Calculated properties

(110) cubic Bi2Pd surface (space group Fm-3m), 11.9 Å thick film; DFT (LDA); work function φ: 4.30 eV
Sr4FeSbO8 (space group Cmmm), neutral O vacancy (next to 1 Fe), 28-atom cell; DFT-PBEsol (remark: not the ground state); theoretical ε(lowest unoccupied) − ε(highest occupied): 0.000 eV
(11-20) hexagonal ZnMoN2 surface (space group P63mc), 7.2 Å thick film; DFT-HSE06; E_vac − E_VBM: 4.24 eV
pyrite PtN2, molybdenum on the platinum site, site fraction 1/16; DFT-r2SCAN (remark: doubtful: the moment doesn't fit the electron count, so bands are partly filled on this k-mesh); total spin magnetic moment of the cell: 2.464 μ_B; largest atomic spin magnetic moment: 1.623 μ_B
(10-10) rhombohedral Mg2Ga surface (space group R32), 6.2 Å thick film; DFT-r2SCAN; surface energy σ: 0.71 J/m2
M'-LuTaO4 (space group P2/c), Hf substituting for Lu, 1 in 4; r²SCAN+rVV10 (remark: doubtful: differences from other cells or methods may come from unequal k-meshes, smearings or other settings); largest atomic spin magnetic moment: 0.411 μ_B
rhombohedral Ti3CoS6 (space group R-3), neutral cobalt antisite on the sulfur site, 30 atoms per supercell, pure elements as reference; MACE-MPA-0 (machine-learned potential); defect formation enthalpy ΔH_f: 3.38 eV
Ti6VRh5 (space group Cmmm), (010) surface, 6.4 Å film; DFT-PBEsol (remark: doubtful); electronic DOS in a window of about ±0.2 eV centered on the Fermi energy: 0.930 states/eV per atom